r²SCAN-D4//PBE0-D3(BJ) predicts that the gas-phase reaction HfI2 → HfI + I (remark: not checked against measurements; spin-orbit coupling is treated only roughly; the program warned about an electronic state) has a bond dissociation energy at 298 K (as an enthalpy) of 383.2 kJ/mol. ωB97M-V//PBE0-D3(BJ) in PySCF predicts that the gas-phase reaction AgCl(PMe3) → AgCl + PMe3 (remark: not checked against measurements) has a bond dissociation energy at 298 K (as an enthalpy) of 173.0 kJ/mol. PBE0-D3(BJ) predicts that the gas-phase reaction MoCp(allyl)(CO)2 → Mo(allyl)(CO)2 + Cp (remark: not checked against measurements; a ground state's spin is unsure) has a bond dissociation energy at 298 K (as an enthalpy) of 466.2 kJ/mol and a molar reaction entropy Δ_rS_m at 298 K and 1 bar of 227 J/(mol K). CCSD(T)//PBE0-D3(BJ) gives the gas-phase reaction GeCl3(NEt2) → GeCl3 + NEt2 (remark: not checked against measurements) a bond dissociation energy at 298 K (as an enthalpy) of 313.1 kJ/mol. ωB97M-V//PBE0-D3(BJ) gives the gas-phase reaction GaH2Cl → GaHCl + H (remark: not checked against measurements) a bond dissociation energy at 298 K (as an enthalpy) of 327.3 kJ/mol, a ΔG (298 K, 1 bar) of 291 kJ/mol, a ΔG (500 K, 1 bar) of 266 kJ/mol and a ΔG (700 K, 1 bar) of 241 kJ/mol. r²SCAN-D4//PBE0-D3(BJ) gives the gas-phase reaction SiMe3(iPr-amd) → SiMe3 + iPr-amd (iPr-amd: N,N'-diisopropylacetamidinato) (remark: not checked against measurements) a bond dissociation energy at 298 K (as an enthalpy) of 348.1 kJ/mol. PBE0-D3(BJ) predicts that the gas-phase reaction Al(NH2)(NMe2)2 → Al(NH2)(NMe2) + NMe2 (remark: not checked against measurements) has a bond dissociation energy at 298 K (as an enthalpy) of 361.1 kJ/mol and a molar reaction entropy Δ_rS_m at 298 K and 1 bar of 197 J/(mol K). CCSD(T)//PBE0-D3(BJ) predicts that the gas-phase reaction Ti(NH2)2(NMe2)2 → Ti(NH2)(NMe2)2 + NH2 (remark: not checked against measurements) has a bond dissociation energy at 298 K (as an enthalpy) of 379.4 kJ/mol. ωB97M-V//PBE0-D3(BJ) gives the gas-phase reaction NbEtF4 → NbF4 + Et (remark: not checked against measurements) a bond dissociation energy at 298 K (as an enthalpy) of 212.9 kJ/mol, a ΔG (298 K, 1 bar) of 158 kJ/mol, a ΔG (500 K, 1 bar) of 119 kJ/mol and a ΔG (700 K, 1 bar) of 81 kJ/mol. ωB97M-V//PBE0-D3(BJ) gives the gas-phase reaction TaF5(PMe3) → TaF5 + PMe3 (remark: not checked against measurements) a bond dissociation energy at 298 K (as an enthalpy) of 119.5 kJ/mol, a ΔG (298 K, 1 bar) of 77 kJ/mol, a ΔG (500 K, 1 bar) of 47 kJ/mol and a ΔG (700 K, 1 bar) of 17 kJ/mol. PBE0-D3(BJ) gives the gas-phase reaction AgCl(NCMe) → AgCl + MeCN (NCMe: acetonitrile) (remark: not checked against measurements) a bond dissociation energy at 298 K (as an enthalpy) of 115.6 kJ/mol and a molar reaction entropy Δ_rS_m at 298 K and 1 bar of 140 J/(mol K). PBE0-D3(BJ) predicts that the gas-phase reaction NbF4Br → NbF4 + Br (remark: not checked against measurements) has a bond dissociation energy at 298 K (as an enthalpy) of 284.1 kJ/mol and a molar reaction entropy Δ_rS_m at 298 K and 1 bar of 136 J/(mol K). ωB97M-V//PBE0-D3(BJ) gives the gas-phase reaction W(NtBu)2Et2 → W(NtBu)2Et + Et a bond dissociation energy at 298 K (as an enthalpy) of 312.8 kJ/mol, a ΔG (298 K, 1 bar) of 253 kJ/mol, a ΔG (500 K, 1 bar) of 211 kJ/mol and a ΔG (700 K, 1 bar) of 169 kJ/mol. ωB97M-V//PBE0-D3(BJ) in PySCF predicts that the gas-phase reaction MgBr2 → MgBr + Br (remark: not checked against measurements) has a bond dissociation energy at 298 K (as an enthalpy) of 398.9 kJ/mol. CCSD(T)//PBE0-D3(BJ) gives the gas-phase reaction TiCl3(OMe) → TiCl3 + OMe (remark: not checked against measurements) a bond dissociation energy at 298 K (as an enthalpy) of 406.5 kJ/mol. CCSD(T)//PBE0-D3(BJ) gives the gas-phase reaction AlMe2(SH) → AlMe2 + SH (remark: not checked against measurements) a bond dissociation energy at 298 K (as an enthalpy) of 408.7 kJ/mol.